DFT results

Au at the Σ5 (001) twist GB in fcc Cu (solute at the Cu site with the most free volume, 1 atom per 0.64 nm²) was studied in DFT (r2SCAN) (remark: this method missed its lab check), where its segregation energy relative to a substitutional site in bulk Cu (negative = favorable segregation) equals -0.55 eV.